Calculated properties

DFT (PBEsol) run on CuAgP4 (P21/c) finished: shear modulus = 41 GPa, Young's modulus E = 107 GPa
r2SCAN, for the best-conducting or the mean polarisation run on CaLaSiI3 (P-3m1) finished: lowest plasmon energy (best-conducting or mean polarization) = 1.55 eV
r2SCAN+rVV10 run on Zr11Sn2Te3 (F222) finished: mass per unit volume = 7.54 g/cm³, energy above the convex hull of competing phases = 68 meV per atom, cohesive energy E_c = 5.58 eV per atom, DOS at the Fermi level = 0.87 per eV per atom
r2SCAN meta-GGA run on orthorhombic ZnSiN2 (Pna21), temperature: 300, grain: 20 finished: c-axis κ_lat at 300 K from first-principles Boltzmann transport (r²SCAN) = 60.21 W/mK
perturbation theory (r2SCAN) run on CdP (Pbca), temperature: 900, bands: hse06, carriers: electrons, doping: 19 finished: clamped-ion permittivity ε_∞ used for AMSET transport calculations = 13.7
r2SCAN meta-GGA run on RbTaO3 (Fd-3m) finished: mass per unit volume = 6.84 g/cm³, energy above the convex hull of competing phases = 7 meV per atom, cohesive energy E_c = 6.29 eV per atom
r2SCAN+rVV10 run on ZnSnGe4As2 (P-4m2) finished: magnetization M = 0.00 μ_B/atom
r2SCAN+D4 run on Zr2CI2 (P-3m1) finished: mass per unit volume = 6.40 g/cm³, energy above the convex hull of competing phases = 10 meV per atom, DOS at the Fermi level = 0.15 per eV per atom